DFT results

Crystal	Space group	Case	Theory	Remark	Result
diffusion of the pair of substitutional P and a vacancy on Al sites along the Σ3 (112)[1-10] symmetric tilt grain boundary in L12 Al3Sc	-	-	r2SCAN	not checked against measurements	segregation energy from the same defect in bulk Al3Sc (negative if bound) -1.55 eV
wurtzite AlN	P63mc	Cr on Al's site, net spin 2 μB at charge +1 and 3 μB at charge 0	r2SCAN	such barriers missed their lab check, and real ones can be far lower	Marcus capture barrier (electron capture at charge +1) 1.07 eV; classical capture barrier from the configuration-coordinate curves (hole capture at charge 0) 0.78 eV; Marcus capture barrier (hole capture at charge 0) 0.64 eV
bare Pt(111)	-	ordered monolayer of the sulfonic acid C10H5F17O3S (R-SO3H → RSO3* + ½ H2, R = 1H,1H,2H,2H-perfluorodecyl), 3 molecules per nm², 1 per cell	BEEF-vdW on rev-vdW-DF2 geometries	this kind of calculation missed its lab check; such changes were mostly too negative	change in work function on coating -0.02 eV
zinc-blende InP	F-43m	P on In's site next to a vacancy of In, charge 0, spin 1/2, about Cs symmetry, nucleus: In with 4 P at 2.51 to 2.73 Å, 6.27 Å from the atom with the most spin, mean of 2 alike	DD-PBE0 on HSE06 geometries	a lower, rearranged state exists	net spin on the atom (in its Voronoi cell) 0.008 electrons
monoclinic HfO2	P21/c	In–N defect pair (In(Hf)–N(O)), charge -1, spin 1/2, on the O site with 3 Hf at a mean 2.08 Å, about C1 symmetry, nucleus: In with 1 N at 2.11 Å and 5 O at 2.11 to 2.26 Å, part of the defect, 2.11 Å from the atom with the most spin	HSE06	this charge is never the stable one	quadrupole coupling eQVzz/h of ¹¹⁵In -184 MHz; field-gradient asymmetry η 0.34; net spin on the atom (in its Voronoi cell) -0.001 electrons; net s spin on the atom (in its PAW sphere) -0.008 electrons; net p spin on the atom (in its PAW sphere) -0.005 electrons; net d spin on the atom (in its PAW sphere) 0.004 electrons
β-Ga2O3	C2/m	S–vacancy defect pair (S(O)–V(O)), O sites with 3 Ga ligands, mean bond length 1.91 Å, and 3 Ga ligands, mean bond length 1.87 Å, net spin moment 1 μB when the charge is +1 and 0 μB when it is 0, metastable geometry at charge +1	HSE06	one charge is never the lowest (negative U); such barriers missed their lab check, and real ones can be far lower	Marcus capture barrier (electron capture at charge +1) 0.25 eV
SiH3* → SiH2* + H* on the Si/Ti-terminated C54-TiSi2(131) surface (lattice parameters a < b < c)	-	-	optB88-vdW//rev-vdW-DF2	not checked against measurements	reaction energy (each species adsorbed separately) -0.06 eV
β-Si3N4	-	Hf–O defect pair (Hf(Si)–O(i)), total magnetic moment 1 μB for q = -1 and 0 μB for q = -2, metastable configuration at q = -2	r2SCAN	one charge is never the lowest (negative U); this method missed its lab check	transition level above valence band (-1/-2) 1.75 eV; transition level below conduction band (-1/-2) 3.24 eV